## rhombohedral NaNbO3 (R3c)
r²SCAN results
Hill shear modulus: 52.71 GPa
Hill-averaged Young's modulus: 137.8 GPa
elastic stiffness c11: 219.7 GPa
elastic stiffness c12: 78.74 GPa
elastic stiffness c13: 68.98 GPa
elastic stiffness c33: 199.7 GPa

## cubic Ge3La (Pm-3m)
MACE-MPA-0 (machine-learned potential) results
Hill shear modulus: 34.04 GPa
Hill-averaged Young's modulus: 88.31 GPa
elastic stiffness c11: 104.7 GPa
elastic stiffness c12: 56.44 GPa
elastic stiffness c44: 42.87 GPa
Poisson's ratio (Hill): 0.297

## orthorhombic Co5Ru (Amm2), ε_biax = +3% in the (100) plane
WC results
DOS within ~0.2 eV of EF: 1.160 states/eV per atom
spin polarisation of the electronic states near the Fermi level: -11.65 %
max. atomic spin moment ms: 1.733 μB

## rhombohedral HgMgSeTe (R3m)
CHGNet 0.3.0+D3(BJ) (machine-learned potential) results
remark: doubtful: it relaxed to a cell whose proportions differ from the given one's by over 8%; without LO-TO splitting
highest optical phonon frequency at Γ: 223 1/cm